Formula, Functional, E − E_start [eV]
"HfO2: polar orthorhombic HfO2 with 1 La and 1 Zr added, and 2 Hf and 1 O removed, in charge state −2, structure 47eea9", DFT-r2SCAN, -0.57
"GaAs: GaAs with 1 Te added and 3 As removed, in charge state −1, structure 2cadcc", PBEsol, 0.06
"Si: the Si(001) surface with 3 F added, structure bff589", PBEsol, -1.06
"Al2O3: α-Al2O3 with 1 Hf and 1 Mg added, and 3 Al removed, in charge state −1, structure 565b95", PBEsol, 1.13